DFT results

r2SCAN meta-GGA predicts that elpasolite-type Cs<sub>2</sub>KAgF<sub>6</sub> (remark: without LO-TO splitting) has a highest optical phonon frequency at Γ of 460 cm-1.